First-principles data

When orthorhombic Ba₂GaS₅Sc (#36) (600 K) is calculated with r2SCAN+rVV10, the cubic anharmonic force as a percentage of the harmonic force at classical thermal displacements is 27, the Γ_4ph as a percentage of Γ_total for heat-carrying phonons is 12 and the coherences' conductivity κ_C as a percentage of total lattice thermal conductivity is 14.

We ran r2SCAN+U on monoclinic AlCuFeO₄ (#4) (600 K) and found that its phonon thermal conductivity along the a axis is 4.4 W m⁻¹ K⁻¹, its phonon thermal conductivity along b is 3.7 W m⁻¹ K⁻¹ and its κ_lat (c axis) is 3.3 W m⁻¹ K⁻¹.